Computed values

crystal	symmetry	case	theory	result	experiment
TlRhS2	R-3m, rhombohedral	-	HSE06	theoretical smallest direct band-gap energy E_g,dir 1.07 eV; bandgap calculated with spin–orbit coupling (SOC) 0.00 eV	-
Sn4B2O11	P-1, triclinic	-	r²SCAN	D_calc 5.73 g/cc; energy relative to competing phases 52 meV per atom; cohesive energy E_c 5.35 eV/atom	-
ZrSi2-type HfGe2	-	isolated P impurity	r²SCAN	P solution energy E_sol -0.17 eV; ΔH_sol(P) at saturation 1.33 eV; volume change per P solute atom -1.3 Å³; excess of the dissolution enthalpy at saturation over its element-referenced value 1.49 eV	-
Hg3(BF4)2F4	P-3c1, trigonal	-	HSE06+D3	theoretical band gap 3.57 eV	-
TiV2C2	R-3m, rhombohedral	-	LDA	compression modulus 248 GPa	-
CsInS2	C2/c	-	r2SCAN+rVV10	G-modulus 12 GPa; elastic modulus 32 GPa	-
AgCuS	Cmcm, orthorhombic	-	r²SCAN	D_calc 6.14 g/cc; energy relative to competing phases 17 meV per atom; cohesive energy E_c 3.42 eV/atom	density = 6.33 g/cm³ (stromeyerite, calculated from X-ray cell)
Cs2Pb2O3	I41/a, tetragonal	-	HSE06	theoretical band gap 3.31 eV	-
Mg3AsN	Imma, orthorhombic	-	r²SCAN	net magnetization 0.00 μ_B/atom	-
NaYPd6B	F-43m, cubic	-	r²SCAN	net magnetization 0.00 μ_B/atom	-
CsMoTcO7	Pnnm	-	r2SCAN+U+rVV10	V/N 15.5 Å³ per atom	-
LiSiB	P-6m2	(21-30) surface	r²SCAN	surface energy 1.04 J m-2	-
KLaWO5	P212121, orthorhombic	-	r²SCAN	compression modulus 45 GPa	-
Ca6CoVN6	R3, rhombohedral	-	r²SCAN	compression modulus 89 GPa	-
NaBC	P63/mmc	-	G0W0 from r2SCAN	theoretical E_g^dir (G0W0+SOC) 1.66 eV; theoretical minimum direct gap minus fundamental gap from G0W0 with spin-orbit coupling 0.00 eV	-
K15In7Ir8O30	P-1	-	HSE06	theoretical smallest direct band-gap energy E_g,dir 2.91 eV; bandgap calculated with spin–orbit coupling (SOC) 2.64 eV	-